DFT results

1. Hf-Zr-O glass (cation ratio Hf:Zr = 55:45): r²SCAN+rVV10 (remark: a learned potential made the glass; this method failed its lab check; its conductivities tend to be low) κ_AF(300 K) 0.880 W/mK, heat diffusivity at 300 K 0.350 mm²/s
2. Si-Mg-O-N glass (cation ratio Si:Mg = 70:30, N/(N+O) = 0.31): r²SCAN+rVV10 (remark: a learned potential made the glass; this method failed its lab check; its conductivities tend to be low) κ_AF(300 K) 1.11 W/mK, heat diffusivity at 300 K 0.523 mm²/s
3. Ge–Te–S glass (20 at.% Ge, 38 at.% Te and 42 at.% S): r²SCAN+rVV10 (remark: a learned potential made the glass; the alloy has partly unmixed; this method failed its lab check; its conductivities tend to be low) κ_AF(300 K) 0.142 W/mK, heat diffusivity at 300 K 0.117 mm²/s
4. indium zinc oxide glass (In₀.₅₄Zn₀.₄₆O₁.₂₇): r²SCAN+rVV10 (remark: a learned potential made the glass; this method failed its lab check; its conductivities tend to be low) κ_AF(300 K) 0.805 W/mK, heat diffusivity at 300 K 0.309 mm²/s